DFT results

Within HSE06 hybrid DFT, AgCdGaTe3 (Cm) (Cm order with 57% unlike pairs) is found to have a relative energy vs. the Cm ordering with 71% heteroatomic pairs of 2.822 meV atom⁻¹.